Task: estimate the ωB97M-V/C-PCM//B3LYP-D4 result for the aqueous cleavage of the Si-N bond of Si(OH)3-NH2 (a cluster model of silicon nitride) by HF2⁻ (no further explicit waters, etchant at 1 mol/L, associative path) (remark: this method missed its lab check; the change with temperature is unreliable; with so few waters the barrier may be far off; ωB97M-V's Si-N barriers are far below those from measured etch rates).
Answer: common logarithm of the transition-state theory (TST) rate per bond per second in 1 molar etchant at 80 °C 4.3

Task: estimate the ωB97M-V/C-PCM//B3LYP-D4 result for the Hf-N bond-breaking reaction in wet etching of an oxidized hafnium nitride surface (modeled as the cluster HfF<sub>3</sub>-NHHf(OH)<sub>3</sub>) by aqueous HCl (via initial addition of the incoming ligand to the metal, 1 M etchant as a preformed complex, 3 added explicit waters) (remark: this method missed its lab check; the change with temperature is unreliable; the metal has fewer neighbors than in many solids, so may react far more easily than its film; the metal may hold too few waters; ωB97M-V's barriers on metals are below measured ones; forms with a further bridge, which can be much lower, were left out).
Answer: log10 of the Eyring rate constant per bond (s⁻¹) at 80 °C and 1 M preassociated etchant 1.6

Task: estimate the DLPNO-CCSD(T)/CBS//B3LYP-D4 plus ωB97M-V/SMD solvation result for the wet-etch step in which aqueous HF<sub>2</sub>⁻ breaks the Si-O bond of the SiO<sub>2</sub> cluster model Si(OSiH<sub>3</sub>)(OH)<sub>2</sub>-OSiH<sub>3</sub> (with 2 extra explicit water molecules and 1 M etchant, via an associative route) (remark: this method missed its lab check; the change with temperature is unreliable).
Answer: common logarithm of the transition-state theory (TST) rate per bond per second in 1 molar etchant at 80 °C 4.4

Task: estimate the PBE0-D3(BJ)/SMD//B3LYP-D4 result for the aqueous-phase reaction of H<sub>3</sub>PO<sub>4</sub>, aided by H<sub>3</sub>O⁺, with the silicon nitride model compound Si(NHSiH<sub>3</sub>)(NH<sub>2</sub>)<sub>2</sub>-NH<sub>2</sub> to break the Si–N bond (reactants plus 3 explicit H2O, preformed etchant complex conc. 1 M, associative mechanism) (remark: this method missed its lab check; the change with temperature is unreliable; ωB97M-V's Si-N barriers are far below those from measured etch rates).
Answer: log10 of the Eyring rate constant per bond (s⁻¹) at 80 °C and 1 M preassociated etchant 7.0 and log10 of the Eyring rate constant per bond (s⁻¹) at 160 °C and 1 M preassociated etchant 8.3

Task: estimate the LC-ωPBE-D3(BJ)/SMD//B3LYP-D4 result for the oxidation of the Si–Ge bond in the SiGe cluster model Si(GeH<sub>3</sub>)(OH)<sub>2</sub>-GeH<sub>3</sub> by H<sub>2</sub>O<sub>2</sub> in aqueous solution (stepwise oxidative pathway, 1 M etchant, 6 added explicit waters) (remark: this method missed its lab check; the change with temperature is unreliable; ωB97M-V's barriers for Ge and SiGe are far above those from measured etch rates).
Answer: common logarithm of the transition-state theory (TST) rate per bond per second in 1 molar etchant at 80 °C -3.9

Task: estimate the ωB97M-V/C-PCM//B3LYP-D4 result for In-O bond breaking by HF(aq) plus H<sub>3</sub>O⁺(aq) in In<sub>2</sub>O<sub>3</sub> modeled as an In(OH)F(H<sub>2</sub>O)-OIn(OH)<sub>2</sub>(H<sub>2</sub>O) cluster (via initial addition of the incoming ligand to the metal, 1 M etchant as a preformed complex, 3 added explicit waters) (remark: this method missed its lab check; the change with temperature is unreliable; a structure keeps a stray imaginary mode; the metal has fewer neighbors than in many solids, so may react far more easily than its film; the metal may hold too few waters; ωB97M-V's barriers on metals are below measured ones; forms with a further bridge, which can be much lower, were left out).
Answer: log10 of the Eyring rate constant per bond (s⁻¹) at 80 °C and 1 M preassociated etchant 5.8

Task: estimate the ωB97M-V/C-PCM//B3LYP-D4 result for hydrolysis of the Ge–O bond in the GeO<sub>2</sub> cluster model Ge(OGeH<sub>3</sub>)<sub>2</sub>(OH)-OGeH<sub>3</sub> by H2O in aqueous solution (3 additional explicit water molecules, pure water, associative mechanism) (remark: this method missed its lab check; the change with temperature is unreliable).
Answer: lg(k/s⁻¹) per bond from Eyring theory in pure H2O at 80 °C 2.3 and lg(k/s⁻¹) per bond from Eyring theory in pure H2O at 160 °C 2.4

Task: estimate the r2SCAN-D4/SMD//B3LYP-D4 result for HCl attack on a Ge(OGeH<sub>3</sub>)<sub>2</sub>(OH)-OGeH<sub>3</sub> cluster representing GeO<sub>2</sub> with Ge–O bond rupture in aqueous medium (reactants plus 3 explicit H2O, preformed etchant complex conc. 1 M, associative mechanism) (remark: this method missed its lab check; the change with temperature is unreliable).
Answer: log10 of the Eyring rate constant per bond (s⁻¹) at 80 °C and 1 M preassociated etchant 6.7

Task: estimate the LC-ωPBE-D3(BJ)/SMD//B3LYP-D4 result for the aqueous cleavage of the Sc-O bond of ScF2(H2O)-OSc(OH)2(H2O) (a cluster model of Sc2O3) by H3PO4 (3 further explicit waters, etchant at 1 mol/L, a path on which the metal first binds the new group) (remark: this method missed its lab check; the change with temperature is unreliable; the metal has fewer neighbors than in many solids, so may react far more easily than its film; the metal may hold too few waters; ωB97M-V's barriers on metals are below measured ones; forms with a further bridge, which can be much lower, were left out).
Answer: common logarithm of the transition-state theory (TST) rate per bond per second in 1 molar etchant at 80 °C 6.3 and common logarithm of the transition-state theory (TST) rate per bond per second in 1 molar etchant at 160 °C 7.4

Task: estimate the ωB97M-V/C-PCM//B3LYP-D4 result for the aqueous-phase reaction of HF, aided by H<sub>3</sub>O⁺, with the silicon nitride model compound Si(NHSiH<sub>3</sub>)(OH)<sub>2</sub>-NHSiH<sub>3</sub> to break the Si–N bond (reactants plus 3 explicit H2O, preformed etchant complex conc. 1 M, associative mechanism) (remark: this method missed its lab check; the change with temperature is unreliable; rough, as its top isn't a saddle; ωB97M-V's Si-N barriers are far below those from measured etch rates).
Answer: log10 of the Eyring rate constant per bond (s⁻¹) at 80 °C and 1 M preassociated etchant 7.8

Q: What does LC-ωPBE-D3(BJ)/SMD//B3LYP-D4 give for the aqueous reaction Si(NHSiH<sub>3</sub>)(NH<sub>2</sub>)<sub>2</sub>-NH<sub>2</sub> + H<sub>2</sub>F<sub>3</sub>⁻ (Si–N scission, SiN_x cluster model) (with 3 extra explicit water molecules and 1 M etchant, via an associative route) (remark: this method missed its lab check; the change with temperature is unreliable; ωB97M-V's Si-N barriers are far below those from measured etch rates)?
A: The common logarithm of the transition-state theory (TST) rate per bond per second in 1 molar etchant at 80 °C is 8.9.

Task: estimate the r2SCAN-D4/SMD//B3LYP-D4 result for the oxidation of the In–N bond in the InN cluster model InCl<sub>2</sub>(H<sub>2</sub>O)-NH<sub>2</sub> by Br<sub>2</sub> in aqueous solution (stepwise oxidative pathway, 1 M etchant, 3 added explicit waters) (remark: this method missed its lab check; the change with temperature is unreliable; rough, as its top isn't a saddle; the metal has fewer neighbors than in many solids, so may react far more easily than its film; the metal may hold too few waters; ωB97M-V's barriers on metals are below measured ones).
Answer: common logarithm of the transition-state theory (TST) rate per bond per second in 1 molar etchant at 80 °C 1.1

Task: estimate the ωB97M-V/C-PCM//B3LYP-D4 result for aqueous Si-H bond oxidation with AcOOH as the oxidant in the SiH(GeH<sub>3</sub>)<sub>2</sub>-H cluster used to model SiGe (+3 explicit H2O, 1 M etchant, 1-step oxidation) (remark: this method missed its lab check; the change with temperature is unreliable).
Answer: common logarithm of the transition-state theory (TST) rate per bond per second in 1 molar etchant at 80 °C -11.1

Q: What does PBE0-D3(BJ)/SMD//B3LYP-D4 give for the Si-N cleavage reaction in the SiN_x wet etch by aqueous NH<sub>3</sub> (model cluster Si(NHSiH<sub>3</sub>)<sub>3</sub>-NH<sub>2</sub>) (with 3 extra explicit water molecules and 1 M etchant, via an associative route) (remark: this method missed its lab check; the change with temperature is unreliable; ωB97M-V's Si-N barriers are far below those from measured etch rates)?
A: The common logarithm of the transition-state theory (TST) rate per bond per second in 1 molar etchant at 80 °C is 0.4.

Task: estimate the LC-ωPBE-D3(BJ)/SMD//B3LYP-D4 result for the breaking of the Zr-O bond by aqueous F⁻ in zirconium silicate modeled as the cluster ZrF<sub>3</sub>-OSi(OH)<sub>3</sub> (with 3 extra explicit water molecules and 1 M etchant, route where the new group first attaches to the metal) (remark: this method missed its lab check; the change with temperature is unreliable; rough, as its top isn't a saddle; the metal has fewer neighbors than in many solids, so may react far more easily than its film; the metal may hold too few waters; ωB97M-V's barriers on metals are below measured ones; forms with a further bridge, which can be much lower, were left out).
Answer: common logarithm of the transition-state theory (TST) rate per bond per second in 1 molar etchant at 80 °C 5.4

Q: What does PBE0-D3(BJ)/SMD//B3LYP-D4 give for the Si-O hydrolysis step in acidic wet etching of SiO<sub>2</sub> (modeled by the Si(OH)<sub>2</sub>F-OSi(OH)<sub>3</sub> cluster) with aqueous H<sub>3</sub>O⁺ (with 6 extra explicit water molecules and 1 M etchant, via an associative route) (remark: this method missed its lab check; the change with temperature is unreliable; probably too high, as the hydronium must stay beside the bond)?
A: The common logarithm of the transition-state theory (TST) rate per bond per second in 1 molar etchant at 80 °C is 2.3 and the common logarithm of the transition-state theory (TST) rate per bond per second in 1 molar etchant at 160 °C is 2.1.

Q: What does LC-ωPBE-D3(BJ)/SMD//B3LYP-D4 give for the aqueous cleavage of the Si-Sb bond of SiH2(OH)-SbH2 (a cluster model of antimony-doped silicon) by OH⁻ with N(CH3)4⁺ (reactants plus 3 explicit H2O, preformed etchant complex conc. 1 M, direct non-adduct route) (remark: this method missed its lab check; the change with temperature is unreliable)?
A: The log10 of the Eyring rate constant per bond (s⁻¹) at 80 °C and 1 M preassociated etchant is 4.3.

Q: What does ωB97M-V/C-PCM//B3LYP-D4 give for HF<sub>2</sub>⁻-induced cleavage of the Si-C bond of SiF<sub>3</sub>-C<sub>2</sub>H<sub>5</sub> in water (cluster model of an as-deposited or plasma-treated low-k film) (with 3 extra explicit water molecules and 1 M etchant, via an associative route) (remark: this method missed its lab check; the change with temperature is unreliable)?
A: The common logarithm of the transition-state theory (TST) rate per bond per second in 1 molar etchant at 80 °C is -6.1.

Q: What does DLPNO-CCSD(T)/CBS//B3LYP-D4 plus ωB97M-V/SMD solvation give for the wet-etch step in which aqueous OH⁻ breaks the W-O bond of the WO<sub>3</sub> cluster model WO<sub>2</sub>(OH)-OWO<sub>2</sub>OH (extra explicit H2O: 3, etchant: 1 mol/L, reaction type: hydrolysis) (remark: this method missed its lab check; the change with temperature is unreliable; the vibrations don't confirm a saddle; the metal has fewer neighbors than in many solids, so may react far more easily than its film; the metal may hold too few waters; ωB97M-V's barriers on metals are below measured ones; forms with a further bridge, which can be much lower, were left out)?
A: The common logarithm of the transition-state theory (TST) rate per bond per second in 1 molar etchant at 80 °C is 5.9.

Q: What does PBE0-D3(BJ)/SMD//B3LYP-D4 give for the reaction in which aqueous acid, as H<sub>3</sub>O⁺, hydrolyzes the Ge–N bond of a GeF<sub>3</sub>-NH<sub>2</sub> cluster mimicking an oxidized germanium nitride surface (with 3 extra explicit water molecules and 1 M etchant, via an associative route) (remark: this method missed its lab check; the change with temperature is unreliable)?
A: The common logarithm of the transition-state theory (TST) rate per bond per second in 1 molar etchant at 80 °C is -1.8 and the common logarithm of the transition-state theory (TST) rate per bond per second in 1 molar etchant at 160 °C is 1.0.

Task: estimate the r2SCAN-D4/SMD//B3LYP-D4 result for the aqueous cleavage of the Si-Si bond of SiH3-SiH3 (a cluster model of silicon) by water (6 further explicit waters, in pure water, associative path) (remark: this method missed its lab check; the change with temperature is unreliable).
Answer: lg(k/s⁻¹) per bond from Eyring theory in pure H2O at 80 °C -5.3 and lg(k/s⁻¹) per bond from Eyring theory in pure H2O at 160 °C -3.4

Task: estimate the PBE0-D3(BJ)/SMD//B3LYP-D4 result for Si-O bond breaking by HF in the water-solvated Si(CH<sub>3</sub>)(OH)<sub>2</sub>-OSiH<sub>3</sub> cluster model of a low-permittivity organosilicate (with 6 extra explicit water molecules and 1 M etchant, via an associative route) (remark: this method missed its lab check; the change with temperature is unreliable).
Answer: common logarithm of the transition-state theory (TST) rate per bond per second in 1 molar etchant at 80 °C 1.9

Task: estimate the PBE0-D3(BJ)/SMD//B3LYP-D4 result for the aqueous cleavage of the Si-Ge bond of SiF3-Ge(GeH3)3 (a cluster model of SiGe) by OH⁻ (3 further explicit waters, etchant at 1 mol/L, associative path) (remark: this method missed its lab check; the change with temperature is unreliable; rough, as its top isn't a saddle; ωB97M-V's barriers for Ge and SiGe are far above those from measured etch rates).
Answer: common logarithm of the transition-state theory (TST) rate per bond per second in 1 molar etchant at 80 °C 5.2

Task: estimate the r2SCAN-D4/SMD//B3LYP-D4 result for the Ge-Ge bond-breaking attack of NH<sub>2</sub>O⁻(aq) on the Ge(GeH<sub>3</sub>)<sub>3</sub>-GeH<sub>3</sub> cluster model of germanium (direct reaction in 1 M etchant without forming an adduct, 3 extra explicit solvent waters) (remark: this method missed its lab check; the change with temperature is unreliable; ωB97M-V's barriers for Ge and SiGe are far above those from measured etch rates).
Answer: common logarithm of the transition-state theory (TST) rate per bond per second in 1 molar etchant at 80 °C -6.8